Calculated properties

- Mg2AuInSe4 (Cm): WC calculated band-gap energy 0.00 eV
- BiSbTe3 (P2/m): HSE06+D3(BJ) calculated band-gap energy 0.64 eV
- Y2ScNa3O6 (C2/m): HSE06 calculated band-gap energy 6.05 eV
- TiNi3Li2 (P4/mmm): r2SCAN+SOC calculated band-gap energy 0.00 eV
- BaCaHg2Al2 (P-3m1): LDA (VWN) calculated band-gap energy 0.00 eV
- Ti2N2Se (P-3m1): TASK calculated band-gap energy 0.00 eV
- Ti4Bi2Sb5As (Amm2): r2SCAN calculated band-gap energy 0.00 eV
- β-brass (ZnCu): HSE06 calculated band-gap energy 0.00 eV [expt.: band gap = 0 eV (metallic, no gap)]
- Ru3Rh (P63/mmc): HSE06 calculated band-gap energy 0.00 eV
- Ga7P2As3Sb2 (R3m): revTPSS calculated band-gap energy 0.00 eV
- MoPt2 (Immm), +1.6% biaxial strain parallel to (100), zero out-of-plane strain: HSE06 calculated band-gap energy 0.00 eV
- Zr5Nb3Pd2 (Amm2): vdW-DF3-opt2 calculated band-gap energy 0.00 eV
- YHgNS (R-3m): LDA (remark: doubtful: the gap is so narrow that the bands may be crossed or inverted) calculated band-gap energy 0.13 eV
- Ca4As2HI (R-3m): HSE06 calculated band-gap energy 2.21 eV
- LaScNi4In2 (P-6m2), same cell size and shape as LaYNi4In2: HSE06 calculated band-gap energy 0.00 eV
- BaRu2O6 (P-31m): PBEsol+DMFT calculated band-gap energy 0.00 eV